Simulation summary

Calculations on La5Sn3C (P63/mcm) with r2SCAN yield a net magnetization of 0.10 Bohr magnetons per atom.